Formula & Space group & Method & Result \\
\hline
SnPdTh & No. 186 & r²SCAN & calculated density 9.98 g/cc; ΔE vs. competing phases 44 meV/atom; crystal binding energy relative to isolated atoms 5.34 eV atom⁻¹ \\
Sr4As2O & I4/mmm & HSE06 & calculated E_gap 1.8 eV \\